Calculated properties

## Na2LiAcBr6 [R3]
r2SCAN+rVV10 shifted to the HSE06 gap results
optical absorption edge at 1 μm⁻¹ (direct transitions only): 5.83 eV
calculated absorption onset energy minus bandgap: 0.05 eV
optical absorption edge at 10 μm⁻¹ (direct transitions only): 6.15 eV
direct optical absorption coefficient α at λ = 589 nm: 0.00 per μm
limiting efficiency of a 0.5-micrometre-thick solar cell based on the direct absorption spectrum: 0.0 %

## Li₃AlMo₂O₆(AsO₄)₂ [P1̄, triclinic]
r2SCAN shifted to the HSE06 gap results
optical absorption edge at 1 μm⁻¹ (direct transitions only): 4.62 eV
calculated absorption onset energy minus bandgap: 0.12 eV
optical absorption edge at 10 μm⁻¹ (direct transitions only): 4.77 eV
direct optical absorption coefficient α at λ = 589 nm: 0.00 per μm
limiting efficiency of a 0.5-micrometre-thick solar cell based on the direct absorption spectrum: 0.0 %

## C₈H₁₆CuN₄O₂ [P1̄, triclinic]
r2SCAN+rVV10 shifted to the HSE06 gap results
optical absorption edge at 1 μm⁻¹ (direct transitions only): 3.57 eV
calculated absorption onset energy minus bandgap: 0.04 eV
optical absorption edge at 10 μm⁻¹ (direct transitions only): 4.54 eV
direct optical absorption coefficient α at λ = 589 nm: 0.00 per μm
limiting efficiency of a 0.5-micrometre-thick solar cell based on the direct absorption spectrum: 0.2 %

## Na₅PS₄Cl₂ [Amm2, orthorhombic]
r2SCAN shifted to the HSE06 gap results
optical absorption edge at 1 μm⁻¹ (direct transitions only): 4.47 eV
calculated absorption onset energy minus bandgap: 0.56 eV
optical absorption edge at 10 μm⁻¹ (direct transitions only): 5.34 eV
direct optical absorption coefficient α at λ = 589 nm: 0.00 per μm
limiting efficiency of a 0.5-micrometre-thick solar cell based on the direct absorption spectrum: 0.0 %

## LiIn₂NpCl₆ [C2/m, monoclinic]
r2SCAN+rVV10 shifted to the HSE06 gap results
optical absorption edge at 1 μm⁻¹ (direct transitions only): 3.25 eV
calculated absorption onset energy minus bandgap: 0.35 eV
optical absorption edge at 10 μm⁻¹ (direct transitions only): 4.55 eV
direct optical absorption coefficient α at λ = 589 nm: 0.00 per μm
limiting efficiency of a 0.5-micrometre-thick solar cell based on the direct absorption spectrum: 2.4 %

## Cs₃KCu₂Cl₆ [P3̄m1, trigonal]
r2SCAN+rVV10 shifted to the HSE06 gap results
optical absorption edge at 1 μm⁻¹ (direct transitions only): 4.89 eV
calculated absorption onset energy minus bandgap: 1.17 eV
optical absorption edge at 10 μm⁻¹ (direct transitions only): 5.62 eV
direct optical absorption coefficient α at λ = 589 nm: 0.00 per μm
limiting efficiency of a 0.5-micrometre-thick solar cell based on the direct absorption spectrum: 0.2 %

## Tl2ScGaCl6 [R-3]
r2SCAN+rVV10 shifted to the HSE06 gap results
optical absorption edge at 1 μm⁻¹ (direct transitions only): 3.83 eV
calculated absorption onset energy minus bandgap: 0.26 eV
optical absorption edge at 10 μm⁻¹ (direct transitions only): 3.94 eV
direct optical absorption coefficient α at λ = 589 nm: 0.00 per μm
limiting efficiency of a 0.5-micrometre-thick solar cell based on the direct absorption spectrum: 0.3 %

## MgCd₅As₂Cl₆ [P3̄m1, trigonal]
r2SCAN+rVV10 shifted to the HSE06 gap results
optical absorption edge at 1 μm⁻¹ (direct transitions only): 2.85 eV
calculated absorption onset energy minus bandgap: 0.16 eV
optical absorption edge at 10 μm⁻¹ (direct transitions only): 3.82 eV
direct optical absorption coefficient α at λ = 589 nm: 0.00 per μm
limiting efficiency of a 0.5-micrometre-thick solar cell based on the direct absorption spectrum: 5.8 %

## C13H11BF2N2O [P-1]
r2SCAN+rVV10 shifted to the HSE06 gap results
optical absorption edge at 1 μm⁻¹ (direct transitions only): 3.41 eV
calculated absorption onset energy minus bandgap: 0.02 eV
optical absorption edge at 10 μm⁻¹ (direct transitions only): 3.43 eV
direct optical absorption coefficient α at λ = 589 nm: 0.00 per μm
limiting efficiency of a 0.5-micrometre-thick solar cell based on the direct absorption spectrum: 1.6 %

## BaAg₂MnV₂O₈ [P3̄, trigonal]
r2SCAN+U shifted to the HSE06 gap results
optical absorption edge at 1 μm⁻¹ (direct transitions only): 3.58 eV
calculated absorption onset energy minus bandgap: 0.11 eV
optical absorption edge at 10 μm⁻¹ (direct transitions only): 3.71 eV
direct optical absorption coefficient α at λ = 589 nm: 0.00 per μm
limiting efficiency of a 0.5-micrometre-thick solar cell based on the direct absorption spectrum: 0.9 %

## C₇H₁₂Cl₃CuNO [P1̄, triclinic]
r2SCAN+rVV10 shifted to the HSE06 gap results
optical absorption edge at 1 μm⁻¹ (direct transitions only): 3.44 eV
calculated absorption onset energy minus bandgap: 0.07 eV
optical absorption edge at 10 μm⁻¹ (direct transitions only): 3.45 eV
direct optical absorption coefficient α at λ = 589 nm: 0.00 per μm
limiting efficiency of a 0.5-micrometre-thick solar cell based on the direct absorption spectrum: 1.3 %

## PbAcO₂Cl [I4mm, tetragonal]
r2SCAN+rVV10 shifted to the HSE06 gap results
optical absorption edge at 1 μm⁻¹ (direct transitions only): 4.21 eV
calculated absorption onset energy minus bandgap: 0.56 eV
optical absorption edge at 10 μm⁻¹ (direct transitions only): 4.56 eV
direct optical absorption coefficient α at λ = 589 nm: 0.00 per μm
limiting efficiency of a 0.5-micrometre-thick solar cell based on the direct absorption spectrum: 0.0 %

## Na6Si2S7 [C2/c]
r2SCAN shifted to the HSE06 gap results
optical absorption edge at 1 μm⁻¹ (direct transitions only): 4.60 eV
calculated absorption onset energy minus bandgap: 0.33 eV
optical absorption edge at 10 μm⁻¹ (direct transitions only): 4.92 eV
direct optical absorption coefficient α at λ = 589 nm: 0.00 per μm
limiting efficiency of a 0.5-micrometre-thick solar cell based on the direct absorption spectrum: 0.0 %

## RbPbIF₂ [Cmcm, orthorhombic]
r2SCAN shifted to the HSE06 gap with spin–orbit coupling results
optical absorption edge at 1 μm⁻¹ (direct transitions only): 3.69 eV
calculated absorption onset energy minus bandgap: 0.03 eV
optical absorption edge at 10 μm⁻¹ (direct transitions only): 3.95 eV
direct optical absorption coefficient α at λ = 589 nm: 0.00 per μm
limiting efficiency of a 0.5-micrometre-thick solar cell based on the direct absorption spectrum: 0.6 %

## Rb2KRhF6 [I4/m]
r2SCAN shifted to the HSE06 gap results
optical absorption edge at 1 μm⁻¹ (direct transitions only): 4.90 eV
calculated absorption onset energy minus bandgap: 0.21 eV
optical absorption edge at 10 μm⁻¹ (direct transitions only): 8.18 eV
direct optical absorption coefficient α at λ = 589 nm: 0.00 per μm
limiting efficiency of a 0.5-micrometre-thick solar cell based on the direct absorption spectrum: 0.0 %

## (C₈H₁₄N₂)Br₂ [P1̄, triclinic]
r2SCAN+rVV10 shifted to the HSE06 gap results
optical absorption edge at 1 μm⁻¹ (direct transitions only): 4.75 eV
calculated absorption onset energy minus bandgap: 0.04 eV
optical absorption edge at 10 μm⁻¹ (direct transitions only): 5.19 eV
direct optical absorption coefficient α at λ = 589 nm: 0.00 per μm
limiting efficiency of a 0.5-micrometre-thick solar cell based on the direct absorption spectrum: 0.0 %